Calculated properties

Formula; Symmetry; Method; Tuned share of exact exchange at short range [%]; Spread of the Wannier function that it's tuned on [Å²]
TiSn9O20; C2/m; an optimally tuned hybrid (PBE-based); 23.7; 0.94
Cu2MgSiTe4; I-42m; an optimally tuned hybrid (PBE-based); 34.2; 3.02
smithsonite (ZnCO3); -; an optimally tuned hybrid (PBE-based); 31.5; 0.98
Ba2OTe; P4/nmm; an optimally tuned hybrid (PBE-based); 41.3; 3.46